(101)-oriented calcium metaniobate surface (Pmma) / HSE06, as a correction to r²SCAN (remark: about 0.9 eV less on a face of like energy) / EA (HSE06): 3.69 eV / HSE06 ionization potential of the most stable surface: 7.39 eV
(10-2)-oriented Mg4Mo2O9 surface (C2/c) / HSE06, as a correction to r²SCAN / EA (HSE06): 3.78 eV / HSE06 ionization potential of the most stable surface: 5.62 eV